r²SCAN gives GaAuLa2 in Amm2 a V/N of 28.0 Å^3/atom.

r²SCAN+rVV10 predicts that RhGe2Te2Se2 in C2/m has a shear modulus G of 24.2 GPa, a modulus of elasticity of 61.8 GPa, a Poisson's ratio σ of 0.28, a density ρ of 6.52 g/cm3, a modulus of hydrostatic compression of 40.0 GPa and an A^U of 1.6.